DFT results

the reaction Ru(Me-amd)2(CO)2* → Ru(Me-amd)(CO)2* + Me-amd* on Ru(0001) precovered with 13.2 Al per nm² (1.59 nm² cell, Me-amd: N,N'-dimethylacetamidinate) was studied in optB88-vdW//rev-vdW-DF2 (remark: the same calculation in rev-vdW-DF2 missed its lab check on clean surfaces' barriers; the surface itself rearranges; the search may have missed a lower arrangement of the layer; the clean surface was searched harder than the layer; DFT didn't follow the whole path; it binds differently on the clean surface), where its ΔETS relative to the clean surface (gas-phase reference for both) equals 2.64 eV. the reaction MoO2(acac)2* → MoO2(acac)* + acac* on Mo(110) precovered with 9.1 NH per nm² (1.75 nm² cell, acac: acetylacetonate) was studied in optB88-vdW//rev-vdW-DF2 (remark: the same calculation in rev-vdW-DF2 missed its lab check on clean surfaces' barriers; the layer has a lower arrangement that the search missed; the barrier may be too high, as the path starts above the reactants' lowest state; the layer rearranges into a higher form than its reference, and a lower one may exist; only an estimate, as no saddle converged), where its ΔETS relative to the clean surface (gas-phase reference for both) equals 3.49 eV. Within RPBE//rev-vdW-DF2, the loss of one H atom from adsorbed Ir(CH2CHCH2)3 to the Ir(211) surface, leaving Ir(CH2CHCH2)2(CH2CHCH)* and H*, at a CO precoverage of 7.7 per nm² (in-plane cell area 1.82 nm²) is found to have a ΔETS relative to the clean surface (gas-phase reference for both) of 5.17 eV.